| Formula | System | Theory | Remark | Result |
|---|---|---|---|---|
| adsorbate-free m-HfO2(001) | etch step (*F)3(*O)2(*OH)HfF → the surface without it + HfF4(g) (HfF4 leaving; once the site has reacted with 4 HF), 1.06 nm² cell | rev-vdW-DF2//r²SCAN+rVV10 | not checked against measurements; it's only for a move to another site; the saddle may be that of another motion; the surface is metastable, as it has a lower form | energy barrier 1.39 eV; energy barrier of the back reaction from the adsorbed products 0.74 eV; overall barrier including desorption (largest rise from any state to a later one) 2.92 eV |
| amorphous InGaZnO4 with 6.9×10¹⁴ OH/cm² | reaction HfCl4 → HfCl3* + Cl*, 1.16 nm² cell | rev-vdW-DF2//r²SCAN+rVV10 | r2SCAN+rVV10 missed its lab check on barriers; a lower path may exist; an unconfirmed saddle; includes a rearrangement of the surface; one patch of a glass that a learned potential made; other bonds change too; the adsorbed molecule has a nearly broken bond; the slab has a lower form | transition-state energy relative to the adsorbed state 1.30 eV |
| amorphous WO3 with 4.1 OH per nm² (a model of tungsten's native oxide) | reaction O-H* + Ru(PhEt)(Et-chd) → O-Ru(Et-chd)(PhEt·H)* (Ru(PhEt)(Et-chd) = (1-ethyl-1,4-cyclohexadiene)(ethylbenzene)ruthenium), 1.46 nm² cell | rev-vdW-DF2//r²SCAN+rVV10 | r2SCAN+rVV10 missed its lab check on barriers; a lower path may exist; an electron probably moves on adsorption; crowded by its periodic images; may be too low, as electrons probably enter the slab's coarsely sampled conduction band; one patch of a glass that a learned potential made; the adsorbed molecule is an ion | transition-state energy relative to the adsorbed state 0.72 eV |
| (0001) surface of fluorinated α-Al2O3, 15.3 F atoms/nm² | ligand transfer F* + AlCl3 → Cl* + AlFCl2, which hands Cl to a top Al atom (originally bonded to 3 O and 3 F), 1.37 nm² cell | r²SCAN+rVV10 | this method missed its lab check on barriers; a surface atom is also pulled from its site | intrinsic barrier from the adsorbed state 1.58 eV; saddle-point energy relative to the separated reactants 1.17 eV; energy barrier of the back reaction from the adsorbed products 0.31 eV |
| SiOCH, modeled as methylated amorphous SiO2 with 2.8 Si-CH3 and 1.4 OH per nm² | reaction O-H* + SiH3(NiPr2) → O-SiH2(NiPr2)* + H2 (SiH3(NiPr2) = (diisopropylamino)silane), 1.45 nm² cell | r²SCAN+rVV10 | this method missed its lab check on barriers; one patch of a glass that a learned potential made; the slab may have a lower form | transition-state energy relative to the adsorbed state 1.60 eV; ΔE‡ relative to the separated reactants 0.84 eV |
| p-OSG (SiCOH) with 2 CH3 per 3 Si (cell composition Si27C18O45H54) | reaction Si-CH3 + NH3 → Si-NH2 + CH4 of one molecule with one Si-CH3 bond, at the bond with the lowest transition state found | rev-vdW-DF2 on r²SCAN+rVV10 geometries | barely checked against measurements; the glass is a bond-switching model; probably about 0.2 eV too low, to judge by coupled cluster on molecules | E_act with respect to the molecule's most favorable state next to the bond 2.25 eV |
| otherwise hydrogen-covered silicon (001)-(2×1) surface with a germanium top layer | reaction B2H6(g) → BH3* + BH3(g) (dissociative adsorption) at the two atoms of one dimer (bare Ge and bare Ge), 2.36 nm² cell | RPBE//r²SCAN+rVV10 | r2SCAN+rVV10 missed its lab check on barriers; the products lie above the transition state; the saddle covers only part of the step | forward reaction barrier from the adsorbed state 0.46 eV; ΔETS with reactants at infinite separation as reference 0.65 eV; overall energy barrier including desorption (largest rise from any state to a later one) 0.94 eV |
| MgO(100) (clean surface) | etch step COF2(g) → COF (on 1 Mg and 1 O) + F (on 2 Mg) (COF2 breaking its C-F bond), 1.41 nm² cell | RPBE//r²SCAN+rVV10 | not checked against measurements; a lower path may exist; the path starts from an adduct; the saddle covers only a later part of the step; the saddle may be that of another motion | ΔE‡ relative to the initial state of the path 0.31 eV; saddle-point energy relative to the separated-reactant asymptote -0.18 eV |
| amorphous Si3N4 terminated with 4.3 F atoms and 4.3 NH groups per nm² | etch step (*N)SiF3 + HF(g) + HF(g) → *NH + HF(g) + SiF4(g) (HF breaking the last Si-N back bond, with a second HF as the proton's relay; once the site has reacted with 2 HF), at the Si that starts bonded to F at 1.57, F at 1.57, F at 1.58 and N at 1.68 Å, whose 1.68 Å bond breaks, 1.16 nm² cell | r²SCAN+rVV10 | this method missed its lab check on barriers; a higher saddle may lie on the way; a lower adsorbed state, with the proton already passed, may exist; its edge-sharing tetrahedra may be unusually reactive; one patch of a glass that a learned potential made; one site of one small amorphous model; the reference surface relaxed to a lower form; the surface is metastable, as it has a lower form | ΔE‡ relative to the adsorbed reactants 0.98 eV |
| TiN(111) terminated by a full O overlayer where the next N plane would sit, with one H per three O | reaction O-H* + MoO2Cl2 → O-MoO2Cl* + HCl, 0.93 nm² cell | RPBE//r²SCAN+rVV10 | r2SCAN+rVV10 missed its lab check on barriers; crowded by its periodic images; the adsorbed molecule is an ion; the path was followed in a higher electronic state | transition-state energy relative to the adsorbed state 0.94 eV |
| stepped silicon (001)-(2×1) surface, nonrebonded SB edge structure, all other surface sites capped by H | reaction SiCl4(g) → SiCl3* + Cl* (dissociative adsorption) at two neighbouring atoms of a step's edge (bare Si and bare Si), 4.73 nm² cell | HSE06-D3(BJ)//r²SCAN+rVV10 | r2SCAN+rVV10 missed its lab check on barriers; a spin crossing wasn't calculated | forward reaction barrier from the adsorbed state 0.82 eV; ΔETS with reactants at infinite separation as reference 0.28 eV; backward reaction barrier 2.77 eV; overall barrier height, largest energy difference between any state and a later, higher one 0.82 eV |
| amorphous Ta2O5 with 4.7×10¹⁴ OH/cm² | reaction MoCl5 → MoCl4* + Cl* at a full inhibitor layer of aniline (bound by aniline + OH* → C6H6N* + H2O; 3.9 per nm²), less one molecule per cell,, 1.27 nm² cell | r²SCAN+rVV10 | not checked against measurements; an unconfirmed saddle; one patch of a glass that a learned potential made; the adsorbed precursor is ionized, so this holds only at about one per cell; the slab has a lower form | transition-state energy relative to the adsorbed state 0.67 eV |
| amorphous SiOₓ with x = 1.75 (modelled as Si40O70) | reaction Si-Si + HF → Si-F + H-Si of one molecule with one Si-Si bond, at the bond with the lowest transition state found | rev-vdW-DF2 on r²SCAN+rVV10 geometries | barely checked against measurements; the glass is a bond-switching model; probably about 0.2 eV too low, to judge by coupled cluster on molecules; a higher saddle may lie on the way | E_act with respect to the molecule's most favorable state next to the bond 1.50 eV |
| Mo(110) at a terrace loading of 0.9 Cl/nm² | etch step *Mo + *Cl → MoCl(g) (the Mo is an adatom, and takes Cl from the terrace), 1.12 nm² cell | RPBE//r²SCAN+rVV10 | not checked against measurements; a higher saddle may lie on the way | energy barrier 0.56 eV; energy barrier of the back reaction from the adsorbed products 0.03 eV |
| pristine Cu(111) | reaction HBpin → C6H12BO2* + H* (by C-H scission; HBpin = pinacolborane), 0.88 nm² cell | RPBE//r²SCAN+rVV10 | r2SCAN+rVV10 missed its lab check on barriers | transition-state energy relative to the adsorbed state 1.74 eV; ΔE‡ relative to the separated reactants 2.36 eV |
| otherwise H-terminated In0.25Ga0.75N(0001) | reaction NH3(g) + CH3* → NH2* + CH4(g) (exchange with a surface group; the molecule's H atom bonds to the surface group's C atom, and the rest of the molecule stays on the surface) at a surface Ga atom, H on three top atoms in four, a neighbouring Ga bears H, 1.11 nm² cell | RPBE//r²SCAN+rVV10 | not checked against measurements; one random arrangement of the alloy | forward reaction barrier from the adsorbed state 1.46 eV; ΔETS with reactants at infinite separation as reference 0.47 eV; reverse barrier height with respect to the products in their adsorbed state 0.60 eV |
| H-covered GaN(0001) surface | reaction In(CH3)3(g) + H* → In(CH3)2* + CH4(g) (exchange with a surface group; the molecule's C atom bonds to the surface group's H atom, and the rest of the molecule stays on the surface) at a surface Ga atom, H on three top atoms in four, 1.05 nm² cell | RPBE//r²SCAN+rVV10 | not checked against measurements; other bonds change too | Ea (relative to the path's starting point) 2.32 eV; ΔETS with reactants at infinite separation as reference 1.77 eV |
| Si2N2O in the amorphous state | reaction Si-N + H2 → Si-H + H-N of one molecule with one Si-N bond, at the bond with the lowest transition state found | PBE0-D3(BJ) on r²SCAN+rVV10 geometries | barely checked against measurements; a learned potential made the glass; probably about 0.2 eV too low, to judge by coupled cluster on molecules | E_act with respect to the molecule's most favorable state next to the bond 0.54 eV |
| AlN (10-10) surface, NH2:Al = 1:1 and H:N = 1:1 in the top layer, NH2 on Al and H on N | reaction N-AlMe(OiPr)* + NH3 → N-Al(NH2)(OiPr)* + CH4 (co-reactant's ligand exchange; following N-H* + AlMe2(OiPr) → N-AlMe(OiPr)* + CH4; the grafted Al is bonded to one N and one NH2 of the surface), 0.93 nm² cell | r²SCAN+rVV10 | this method missed its lab check on barriers; a lower path may exist | forward reaction barrier from the adsorbed state 2.15 eV; ΔETS with reactants at infinite separation as reference 1.73 eV; reverse barrier height with respect to the products in their adsorbed state 2.31 eV |
| H-terminated Si(001)-(2×1) except at the reaction site | reaction Cl* + H* → HCl(g) (recombinative desorption) at the two atoms of one dimer (Si-Cl and C-H), 2.36 nm² cell | rev-vdW-DF2//r²SCAN+rVV10 | r2SCAN+rVV10 missed its lab check on barriers; a lower path may exist | activation energy Ea 2.72 eV; reverse barrier height with respect to the products in their adsorbed state 0.11 eV; overall energy barrier including desorption (largest rise from any state to a later one) 3.00 eV |
| Ge(110) with a monolayer of H (one on each outermost Ge atom) | etch step (*Ge)(*GeH)2GeH + H2O(g) + H2O(g) → (*Ge)(*GeH)GeH(OH) + *GeH2 + H2O(g) (H2O breaking the Ge-Ge chain bond, with a second H2O as the proton's relay), 1.36 nm² cell | RPBE//r²SCAN+rVV10 | r2SCAN+rVV10 missed its lab check on barriers | ΔE‡ relative to the adsorbed reactants 2.40 eV; saddle-point energy relative to the separated-reactant asymptote 2.31 eV; energy barrier for the back reaction from the adsorbed product complex 0.94 eV |
| As2Se3 in the amorphous state | reaction As-As + H2O → As-OH + H-As of one molecule with one As-As bond, at the bond with the lowest transition state found | PBE0-D3(BJ) on r²SCAN+rVV10 geometries | barely checked against measurements; a learned potential made the glass; probably about 0.2 eV too low, to judge by coupled cluster on molecules; a higher saddle may lie on the way | E_act with respect to the molecule's most favorable state next to the bond 1.37 eV |
| otherwise clean Si(001)-2×1 with one Ga atom occupying the closest equivalent top site that is not bonded to the site | reaction H* + H* → H2(g) (recombinative desorption) at neighbouring atoms of two dimers in one row (Si-H and Si-H), 2.36 nm² cell | rev-vdW-DF2//r²SCAN+rVV10 | r2SCAN+rVV10 missed its lab check on barriers; a bare dimer is flat rather than buckled in some state | activation energy Ea 1.99 eV; reverse barrier height with respect to the products in their adsorbed state 0.03 eV |
| a-Si:H with C_H = 10 at.% (simulation cell: H12Si108) | reaction Si-Si + NH3 → Si-NH2 + H-Si of one molecule with one Si-Si bond, at one 2.37 Å bond picked as typical, with the attacked Si bonded to 4 Si, and the leaving Si to 4 Si at angles of 90°, 96° and 116° to the bond | PBE0-D3(BJ) on r²SCAN+rVV10 geometries | barely checked against measurements; a learned potential made the glass; other bonds change too; probably about 0.2 eV too low, to judge by coupled cluster on molecules; the highest of 2 saddles; includes the molecule's move from another atom, where it may react more easily | E_act with respect to the molecule's most favorable state next to the bond 0.75 eV |
| pristine W(110) | reaction IiPr → C9H15N2* + H* (by C-H scission; IiPr = 1,3-diisopropylimidazol-2-ylidene), 1.13 nm² cell | r²SCAN+rVV10 | this method missed its lab check on barriers | transition-state energy relative to the adsorbed state 0.52 eV; ΔE‡ relative to the separated reactants -3.53 eV |
| clean (001) surface of GaAs in the c(4×4)β structure | reaction PH2C(CH3)3(g) → PHC(CH3)3* + H* (dissociative adsorption) at the two atoms of one dimer (bare As and bare As), the dimer is the middle one of its block, 1.28 nm² cell | rev-vdW-DF2//r²SCAN+rVV10 | r2SCAN+rVV10 missed its lab check on barriers | forward reaction barrier from the adsorbed state 1.85 eV; ΔETS with reactants at infinite separation as reference 1.39 eV; overall barrier height, largest energy difference between any state and a later, higher one 1.85 eV |
| 2×1 reconstruction of the clean Si(001) surface | reaction SiH2Cl2(g) → SiHCl2* + H* (dissociative adsorption; SiHCl2 goes to the Sn atom and H to the Si atom) at the two atoms of one dimer (bare Si and bare Sn), 2.36 nm² cell | HSE06-D3(BJ)//r²SCAN+rVV10 | r2SCAN+rVV10 missed its lab check on barriers; the saddle covers only part of the step | forward reaction barrier from the adsorbed state 0.30 eV; ΔETS with reactants at infinite separation as reference -0.39 eV |
| bare Ge0.875Sn0.125(001)-2×1 surface, epitaxially strained to germanium (−1.9%) | reaction SiH2Cl2(g) → SiHCl2* + H* (dissociative adsorption) at the two atoms of one dimer (bare Ge and bare Ge), 2.56 nm² cell | rev-vdW-DF2//r²SCAN+rVV10 | r2SCAN+rVV10 missed its lab check on barriers; one random arrangement of the alloy | forward reaction barrier from the adsorbed state 0.59 eV; ΔETS with reactants at infinite separation as reference 0.25 eV; backward reaction barrier 1.53 eV; overall barrier height, largest energy difference between any state and a later, higher one 0.59 eV |
| zinc-blende ZnS(110), with one H2S for each top Zn, a third of them split into SH and H | reaction S-H* + HfCl4 → S-HfCl3* + HCl (first ligand exchange), 1.22 nm² cell | ωB97M-V//r²SCAN+rVV10 | r2SCAN+rVV10 missed its lab check on barriers | forward reaction barrier from the adsorbed state 0.72 eV; ΔETS with reactants at infinite separation as reference -0.45 eV; reverse barrier height with respect to the products in their adsorbed state 0.05 eV; overall energy barrier including desorption (largest rise from any state to a later one) 0.95 eV |
| amorphous TiO2 with 4.1×10¹⁴ OH/cm² | reaction OH* + Hacac → acac* + H2O (Hacac = acetylacetone (enol)), 1.46 nm² cell | HSE06-D3(BJ)//r²SCAN+rVV10 | r2SCAN+rVV10 missed its lab check on barriers; one patch of a glass that a learned potential made | transition-state energy relative to the adsorbed state 0.01 eV; ΔE‡ relative to the separated reactants -1.16 eV |
| hydroxylated monoclinic ZrO2 (-111) surface with a bridging OH density of 4.5 nm⁻² | reaction O-H* + Mo(NtBu)2(NMe2)2 → O-Mo(NtBu)(NHtBu)(NMe2)2* (Mo(NtBu)2(NMe2)2 = bis(tert-butylimido)bis(dimethylamido)molybdenum), 1.33 nm² cell | rev-vdW-DF2//r²SCAN+rVV10 | r2SCAN+rVV10 missed its lab check on barriers; includes a rearrangement of the surface | transition-state energy relative to the adsorbed state 0.28 eV |
| Ag(111) at a terrace loading of 0.9 Cl/nm² | etch step *Ag + *Cl → AgCl(g) (the Ag is an adatom, and takes Cl from the terrace), 1.15 nm² cell | rev-vdW-DF2//r²SCAN+rVV10 | not checked against measurements; the saddle may be that of another motion | energy barrier 0.08 eV; energy barrier of the back reaction from the adsorbed products 0.04 eV; overall barrier including desorption (largest rise from any state to a later one) 2.03 eV |